Relaxed structures from a DFT study of Be on In's site at the perfect screw dislocation in InP (F-43m)

They can include metastable forms and reference structures, such as a clean host or a free molecule. Learned potentials proposed many of the starting structures, and made any amorphous part.

The defect in the dipole's cell (BeIn287P288, charge +1), relaxed in r2SCAN:
576
Lattice="22.1075 -20.4519 2.0873 21.4886 20.4519 -2.0897 0 0 16.707" pbc="T T T"
In 31.328 10.63 -1.027
P 14.396 9.727 -0.797
P 28.899 9.841 -0.803
In 14.389 7.171 -0.703
P 26.498 6.426 -0.608
P 21.646 9.809 -0.572
In 16.797 10.612 -0.642
In 24.057 10.679 -0.617
P 16.789 13.171 -0.615
In 26.459 14.109 -0.642
P 19.25 6.381 -0.542
In 21.658 7.251 -0.523
P 24.046 13.238 -0.543
In 19.197 14.032 -0.515
In 19.281 3.827 -0.378
P 19.174 16.586 -0.349
In 21.572 17.467 -0.329
In 17.1 0.405 -0.041
In 42.338 0.418 0.012
P 21.473 20.014 -0.032
In 6.014 0.497 0.107
In 31.284 0.56 0.138
P 26.76 -3.797 0.416
In 14.697 -3.077 0.416
P 5.913 3.037 0.417
In 37.404 3.738 0.442
In 29.178 -2.927 0.522
P 35.012 2.809 0.609
P 12.346 -4.05 0.738
In 8.322 3.85 0.68
In 12.285 -6.57 0.82
P 8.326 6.418 0.786
P 31.631 -7.212 0.864
In 32.572 7.196 0.897
P 10.747 9.78 1.021
P 32.557 9.766 1.021
In 10.743 7.215 1.134
P 9.839 -7.26 1.181
In 34.027 -6.354 1.234
P 30.124 6.489 1.244
P 33.988 -3.762 1.328
In 30.143 3.957 1.312
In 13.169 10.595 1.251
In 27.697 10.696 1.319
P 13.229 2.891 1.381
P 15.614 6.341 1.421
P 27.695 13.261 1.409
P 11.147 -0.614 1.522
In 18.021 7.215 1.529
In 25.288 7.279 1.486
P 18.011 9.775 1.464
P 25.281 9.839 1.458
In 20.421 10.64 1.517
In 15.574 14.014 1.471
P 4.937 -3.783 1.642
In 36.43 -3.016 1.634
In 7.337 -2.879 1.563
P 27.754 3.017 1.629
In 15.626 3.781 1.586
P 22.878 6.407 1.571
P 20.407 13.198 1.574
In 22.815 14.068 1.563
P 20.499 2.968 1.74
In 22.901 3.85 1.733
P 22.779 16.622 1.744
P 36.246 -0.472 1.961
In 13.455 0.382 2.006
In 27.72 0.456 1.988
P 18.206 -0.465 2.115
P 25.345 -0.415 2.068
In 20.599 0.423 2.066
In 38.68 0.382 2.087
In 2.366 0.456 2.079
P 7.228 -0.357 2.175
P 20.797 -17.485 2.402
In 23.197 -16.6 2.411
P 23.105 -3.833 2.394
In 18.283 -3.018 2.39
P 15.885 -3.895 2.529
In 25.509 -2.953 2.453
P 38.646 2.923 2.504
In 4.712 3.877 2.522
P 23.177 -14.044 2.566
In 18.323 -13.266 2.608
In 25.585 -13.175 2.647
In 20.733 -9.826 2.619
P 20.728 -7.265 2.564
In 23.134 -6.39 2.573
P 15.916 -14.144 2.712
P 18.326 -10.702 2.673
P 25.588 -10.612 2.675
P 28.005 -7.176 2.727
In 15.893 -6.454 2.669
P 30.467 -3.753 2.718
In 11.035 -3.023 2.698
In 27.996 -9.736 2.818
P 9.549 3.125 2.841
In 33.803 3.756 2.799
In 13.487 -9.869 2.884
P 13.49 -7.312 2.922
In 30.428 -6.326 2.913
P 33.789 6.327 2.947
In 9.476 0.588 3.087
In 31.301 0.576 3.121
In 31.339 10.655 3.147
P 35.279 -7.301 3.3
In 8.628 -6.339 3.313
P 11.981 6.349 3.273
P 31.365 3.113 3.373
In 11.984 3.777 3.395
In 28.916 7.287 3.378
P 14.378 9.766 3.386
P 28.912 9.847 3.386
P 8.661 -3.762 3.513
In 32.847 -3.009 3.529
In 14.39 7.203 3.477
In 16.79 10.621 3.542
In 26.457 14.097 3.527
P 19.242 6.363 3.632
P 26.504 6.436 3.569
P 21.644 9.798 3.602
In 24.055 10.668 3.559
P 16.776 13.182 3.581
P 24.047 13.227 3.628
P 37.667 -3.883 3.705
P 16.855 2.921 3.722
In 26.532 3.88 3.704
In 21.65 7.24 3.651
In 19.187 14.042 3.669
In 40.067 -3.013 3.838
In 3.693 -2.948 3.775
P 24.128 3.005 3.833
In 19.262 3.804 3.8
P 19.151 16.598 3.843
In 21.553 17.477 3.859
P 39.983 -0.464 4.12
P 29.05 -0.357 4.057
In 16.897 0.382 4.141
P 3.516 -0.413 4.164
P 21.818 -0.438 4.166
In 35.263 0.374 4.24
In 42.374 0.419 4.165
In 5.892 0.455 4.25
In 24.198 0.459 4.151
P 21.435 20.022 4.178
P 14.458 -0.487 4.251
P 24.419 -17.449 4.481
In 19.563 -16.651 4.513
P 19.502 -3.87 4.486
In 21.901 -2.987 4.467
P 26.746 -3.78 4.588
In 14.632 -3.035 4.591
P 5.936 3.019 4.597
In 37.428 3.774 4.644
P 19.551 -14.091 4.681
P 26.799 -14.019 4.741
In 21.957 -13.212 4.661
P 21.955 -10.651 4.709
P 17.118 -7.302 4.743
P 24.361 -7.216 4.68
In 19.521 -6.427 4.65
In 29.148 -2.879 4.675
P 32.952 -0.611 4.719
In 14.714 -13.289 4.834
In 17.119 -9.861 4.775
In 24.365 -9.778 4.751
In 26.772 -6.341 4.782
P 35.032 2.888 4.832
In 29.206 -13.167 4.928
P 14.716 -10.733 4.931
P 29.207 -10.611 4.922
P 12.193 -3.782 4.888
In 8.319 3.965 4.902
P 31.634 -7.246 5.044
In 12.232 -6.378 4.988
P 8.312 6.498 4.977
In 32.556 7.202 5.084
In 31.627 -9.804 5.157
P 10.749 9.796 5.203
P 32.551 9.769 5.196
In 10.749 7.233 5.31
P 9.835 -7.227 5.361
In 34.082 -6.558 5.406
P 30.136 6.407 5.433
P 34.144 -4.043 5.49
In 30.146 3.838 5.538
In 13.17 10.602 5.469
In 27.686 10.699 5.493
P 13.212 2.827 5.592
P 15.607 6.317 5.59
P 18.014 9.761 5.634
P 25.275 9.831 5.636
P 27.677 13.255 5.589
In 7.362 -2.927 5.713
P 22.874 6.407 5.746
In 18.015 7.2 5.703
In 25.284 7.272 5.665
In 20.423 10.636 5.69
P 20.417 13.195 5.742
In 15.568 14.023 5.679
In 22.826 14.07 5.734
P 4.947 -3.8 5.808
In 36.494 -3.065 5.831
P 27.731 3.033 5.809
In 15.611 3.751 5.772
P 20.502 2.969 5.912
In 22.905 3.853 5.904
P 22.8 16.627 5.907
In 9.454 0.551 6.042
In 27.847 0.495 6.134
P 18.202 -0.476 6.212
P 36.545 -0.529 6.231
P 25.438 -0.392 6.249
In 20.586 0.42 6.207
P 7.114 -0.418 6.298
In 38.883 0.391 6.287
In 2.345 0.455 6.3
In 13.351 0.343 6.438
In 18.269 -3.023 6.548
P 20.799 -17.486 6.575
In 23.197 -16.605 6.582
P 23.124 -3.821 6.583
In 25.529 -2.934 6.643
P 23.181 -14.047 6.741
P 20.737 -7.255 6.748
P 15.873 -3.908 6.661
P 38.684 2.924 6.68
In 4.706 3.877 6.675
In 18.336 -13.249 6.789
In 25.587 -13.174 6.825
In 20.741 -9.816 6.8
In 15.89 -6.465 6.829
In 23.145 -6.38 6.755
P 15.93 -14.118 6.905
P 18.334 -10.688 6.858
P 25.582 -10.616 6.851
P 27.99 -7.201 6.897
P 30.412 -3.792 6.858
In 13.483 -9.871 7.024
In 27.995 -9.76 6.99
P 13.478 -7.311 7.02
P 32.965 -0.611 6.987
P 9.538 2.987 6.97
In 33.753 3.763 7.022
In 30.405 -6.349 7.076
In 11.04 -3.132 7.129
P 33.773 6.334 7.132
In 31.33 10.628 7.334
P 11.966 6.341 7.444
In 8.609 -6.362 7.506
In 32.844 -3.121 7.456
In 11.935 3.775 7.545
In 28.907 7.29 7.526
P 35.272 -7.295 7.562
P 11.147 -0.615 7.611
P 31.353 2.979 7.608
P 14.397 9.722 7.559
P 28.9 9.842 7.552
P 8.611 -3.801 7.727
P 26.501 6.426 7.747
In 14.389 7.167 7.651
In 16.801 10.599 7.716
In 24.059 10.678 7.735
In 26.46 14.108 7.71
P 19.251 6.38 7.81
In 21.659 7.251 7.83
P 21.648 9.808 7.78
P 16.799 13.155 7.751
P 24.049 13.237 7.808
In 19.202 14.03 7.84
In 3.714 -2.936 7.941
P 16.887 2.935 7.903
In 26.525 3.869 7.909
P 37.643 -3.875 7.962
In 40.042 -3.009 8.042
P 24.118 3.003 8.01
In 19.282 3.826 7.974
P 19.181 16.582 8.007
In 21.576 17.464 8.025
P 3.613 -0.396 8.336
P 21.789 -0.429 8.334
P 28.943 -0.411 8.297
In 35.171 0.299 8.273
In 17.1 0.406 8.313
In 24.19 0.454 8.301
P 21.487 20.01 8.331
P 14.769 -0.534 8.402
P 39.938 -0.472 8.419
In 42.327 0.414 8.397
In 6.015 0.497 8.46
In 21.884 -2.979 8.638
In 31.291 0.549 8.567
P 24.409 -17.446 8.662
In 19.585 -16.635 8.695
P 19.482 -3.861 8.659
In 21.967 -13.208 8.837
In 19.509 -6.42 8.826
P 26.764 -3.793 8.771
In 14.697 -3.077 8.77
P 5.913 3.037 8.771
In 37.412 3.738 8.809
P 19.563 -14.081 8.859
P 26.802 -14.015 8.92
P 21.962 -10.649 8.887
In 24.37 -9.778 8.93
P 17.101 -7.29 8.922
P 24.366 -7.219 8.859
In 29.183 -2.918 8.886
In 14.699 -13.269 9.02
In 17.106 -9.853 8.955
In 26.777 -6.348 8.96
P 35.017 2.823 8.979
In 8.322 3.851 9.034
In 29.204 -13.142 9.139
P 14.691 -10.701 9.109
P 29.213 -10.586 9.112
P 12.346 -4.05 9.092
P 8.326 6.419 9.139
P 31.634 -7.206 9.218
In 12.286 -6.57 9.175
In 31.639 -9.774 9.339
In 32.575 7.197 9.286
P 10.748 9.782 9.374
P 32.559 9.767 9.387
P 9.84 -7.261 9.536
In 10.743 7.217 9.487
In 34.032 -6.351 9.594
P 30.124 6.491 9.603
In 13.17 10.595 9.605
P 33.999 -3.766 9.689
P 13.229 2.891 9.734
In 30.145 3.959 9.675
In 27.697 10.697 9.673
P 15.615 6.339 9.775
In 25.288 7.28 9.84
P 18.015 9.767 9.82
P 25.28 9.839 9.812
P 27.695 13.262 9.762
In 15.575 14.019 9.822
In 7.339 -2.88 9.915
P 11.148 -0.615 9.875
In 15.626 3.78 9.939
P 22.878 6.408 9.924
In 18.022 7.208 9.883
In 20.424 10.637 9.87
P 20.413 13.193 9.927
In 22.82 14.065 9.916
P 4.94 -3.783 9.993
In 36.412 -2.931 10.039
P 27.758 3.018 9.988
P 20.5 2.969 10.093
In 22.901 3.851 10.086
P 22.786 16.619 10.096
P 25.369 -0.409 10.431
In 13.455 0.381 10.359
In 20.599 0.423 10.42
In 2.374 0.458 10.434
In 27.753 0.458 10.362
P 18.206 -0.464 10.469
P 7.232 -0.357 10.526
In 38.563 0.36 10.497
P 36.098 -0.426 10.591
P 23.11 -3.83 10.749
In 18.283 -3.017 10.745
P 20.798 -17.486 10.763
In 23.197 -16.599 10.768
In 25.515 -2.949 10.808
P 23.179 -14.042 10.923
P 20.73 -7.263 10.918
In 23.137 -6.387 10.927
P 15.885 -3.895 10.884
P 38.638 2.91 10.869
In 4.713 3.879 10.876
In 18.326 -13.265 10.964
In 25.586 -13.17 11.002
P 18.328 -10.702 11.027
P 25.593 -10.607 11.03
In 20.735 -9.825 10.973
In 15.893 -6.453 11.025
P 15.92 -14.144 11.069
P 28.019 -7.163 11.08
P 30.502 -3.72 11.073
In 11.035 -3.023 11.052
In 13.489 -9.868 11.244
In 28.001 -9.725 11.172
P 9.55 3.126 11.194
In 33.838 3.691 11.219
P 13.49 -7.311 11.278
In 30.442 -6.296 11.265
P 33.798 6.282 11.316
In 9.479 0.589 11.441
In 31.39 0.571 11.534
In 31.338 10.657 11.508
P 11.981 6.349 11.626
P 35.283 -7.303 11.655
In 8.629 -6.338 11.668
P 31.367 3.116 11.732
In 11.984 3.777 11.748
In 28.914 7.289 11.735
P 14.379 9.766 11.739
P 28.91 9.848 11.741
In 14.39 7.202 11.831
P 8.661 -3.762 11.867
In 32.897 -2.917 11.876
P 26.502 6.437 11.924
In 16.792 10.617 11.893
In 24.055 10.668 11.913
P 16.782 13.176 11.925
In 26.458 14.097 11.881
P 19.242 6.361 11.988
In 21.65 7.24 12.005
P 21.644 9.798 11.956
P 24.047 13.227 11.983
In 19.191 14.039 12.019
P 37.674 -3.884 12.057
In 3.698 -2.948 12.127
P 16.854 2.92 12.075
In 26.53 3.881 12.058
In 40.067 -3.01 12.19
P 24.126 3.006 12.187
In 19.261 3.803 12.154
P 19.161 16.594 12.189
In 21.559 17.474 12.209
P 29.106 -0.35 12.427
P 39.983 -0.465 12.468
P 3.527 -0.413 12.515
P 21.819 -0.438 12.519
In 16.894 0.382 12.494
In 42.367 0.418 12.515
In 24.199 0.459 12.503
P 21.45 20.021 12.516
P 14.456 -0.487 12.605
In 5.9 0.456 12.601
Be 35.224 0.364 12.695
P 24.421 -17.448 12.836
P 19.502 -3.872 12.84
In 21.901 -2.988 12.82
In 19.55 -16.661 12.872
P 26.757 -3.776 12.94
In 14.631 -3.035 12.945
P 5.939 3.02 12.95
P 19.546 -14.099 13.037
In 21.952 -13.215 13.017
P 24.365 -7.214 13.033
In 19.52 -6.43 13.004
In 29.162 -2.877 13.027
P 33.212 -0.506 13.009
In 37.353 3.7 12.998
P 26.8 -14.017 13.095
P 21.955 -10.653 13.064
In 17.117 -9.867 13.131
In 24.365 -9.777 13.104
P 17.117 -7.307 13.097
In 26.776 -6.338 13.134
In 14.71 -13.303 13.198
P 12.192 -3.781 13.242
P 35.038 2.615 13.163
In 29.207 -13.164 13.281
P 14.715 -10.744 13.287
P 29.209 -10.607 13.275
In 12.231 -6.377 13.344
In 8.321 3.967 13.255
P 8.314 6.5 13.329
P 31.637 -7.239 13.394
In 32.564 7.187 13.436
In 31.629 -9.797 13.508
P 10.751 9.798 13.553
P 32.551 9.758 13.55
P 9.834 -7.225 13.717
In 10.751 7.235 13.662
In 34.082 -6.542 13.753
P 34.155 -4.029 13.823
P 30.137 6.406 13.786
In 13.17 10.608 13.82
In 27.683 10.7 13.847
P 13.212 2.828 13.945
In 30.145 3.837 13.889
P 15.607 6.318 13.945
P 27.676 13.256 13.944
In 25.281 7.273 14.019
P 18.013 9.763 13.988
P 25.274 9.832 13.991
In 20.423 10.636 14.044
In 15.565 14.035 14.004
In 36.478 -2.969 14.133
In 7.362 -2.925 14.067
In 15.611 3.752 14.126
P 22.871 6.408 14.101
In 18.015 7.201 14.058
P 20.417 13.195 14.097
In 22.825 14.07 14.089
P 4.948 -3.8 14.163
P 27.729 3.032 14.163
P 36.448 -0.415 14.306
P 20.5 2.969 14.266
In 22.901 3.853 14.256
P 22.799 16.628 14.263
In 9.455 0.552 14.396
In 27.85 0.492 14.478
P 18.198 -0.478 14.564
P 25.44 -0.394 14.599
In 20.581 0.42 14.557
In 38.81 0.388 14.597
In 2.356 0.456 14.648
P 7.116 -0.417 14.653
In 13.351 0.344 14.792
P 20.798 -17.488 14.93
In 23.195 -16.606 14.936
P 23.123 -3.824 14.935
In 18.268 -3.025 14.901
P 15.872 -3.911 15.014
In 25.529 -2.936 14.992
P 38.675 2.923 15.029
In 4.708 3.877 15.027
P 23.179 -14.049 15.095
In 18.312 -13.276 15.142
P 20.734 -7.263 15.101
In 23.142 -6.384 15.107
In 25.586 -13.175 15.178
P 18.325 -10.709 15.211
P 25.583 -10.616 15.204
In 20.732 -9.826 15.153
P 27.992 -7.2 15.25
In 15.888 -6.469 15.182
P 30.421 -3.792 15.211
P 15.911 -14.172 15.26
In 27.995 -9.759 15.343
P 32.976 -0.596 15.268
P 9.539 2.988 15.323
In 33.8 3.694 15.283
In 13.481 -9.876 15.377
P 13.477 -7.315 15.373
In 30.408 -6.35 15.428
In 11.039 -3.131 15.483
P 33.778 6.283 15.47
In 32.856 -3.104 15.778
P 11.967 6.343 15.797
P 35.27 -7.288 15.909
In 8.607 -6.358 15.86
In 11.936 3.777 15.899
In 28.904 7.288 15.876
P 11.147 -0.614 15.965
P 31.372 2.995 15.954
P 8.61 -3.798 16.082
P 37.644 -3.859 16.245
In 3.713 -2.936 16.296
P 16.886 2.935 16.257
In 26.519 3.869 16.259
In 40.048 -3.014 16.382
In 35.185 0.328 16.424
P 24.113 3.003 16.362
P 28.936 -0.418 16.644
In 24.178 0.453 16.643
P 39.949 -0.47 16.701
P 3.612 -0.396 16.691
P 21.78 -0.433 16.683
P 14.769 -0.534 16.756
P 24.412 -17.446 17.013
In 19.573 -16.638 17.044
P 19.479 -3.865 17.011
In 21.882 -2.982 16.989
P 19.558 -14.085 17.211
In 21.961 -13.21 17.189
P 21.958 -10.652 17.24
P 24.363 -7.222 17.212
In 19.506 -6.425 17.178
P 26.802 -14.016 17.272
In 17.102 -9.861 17.305
In 24.366 -9.781 17.282
P 17.099 -7.297 17.274
In 26.774 -6.353 17.311
In 14.69 -13.284 17.361
In 29.204 -13.143 17.491
P 14.688 -10.714 17.46
P 29.213 -10.588 17.465
In 31.64 -9.78 17.692
